formula; space group; system; functional; remark; result
molybdenum sulfide selenide (MoSeS); P6̄m2; -; r2SCAN with spin–orbit coupling; The undoped crystal's own electrons and holes change the coefficient by 10 μV/K or more up to 10¹⁸ per cm³ at 600 K and up to 10¹⁹ at 900 K, and the second set's often at heavier doping and lower temperature too. Those values hang on the gap, and on giving electrons and holes the same relaxation time. r2SCAN usually makes a gap too narrow. HSE06 gives these bands a gap of 0.97 eV; "undoped Seebeck coefficient with scattering by density of states (300 K) 281 μV/K; undoped Seebeck coefficient with scattering by density of states (600 K) -34 μV/K"
Fe4Ir2GaSi; P-4m2; 193Ir Mössbauer spectrum; r2SCAN; -; quadrupole splitting (Ir) -0.03 mm/s
As₂AuGd; Pnma; -; r2SCAN; -; "field gradient Vzz (Au) 12.2 ×10²¹ V/m²; field gradient's asymmetry (Au) 0.17"
MgEr on AlGaN2(000-1); -; -; r2SCAN; -; interface energy -1.64 J/m²